compound & system & functional & remark & F–C stretching force constant for the 3 nearest C neighbors [eV/Å²] & bond-stretching force constant k between F and its 4th closest C atom [eV/Å²] \\
\hline
cubic diamond (carbon) & substitutional F dopant, charge +2, 1 unpaired electron & GGA-PBEsol & from a small supercell, whose images affect the defect strongly; rough, as a distortion around the defect is nearly unstable; rough, as it relaxed to another structure than r2SCAN's; that move may be an artifact of one k-point & -4.2 & -2.6 \\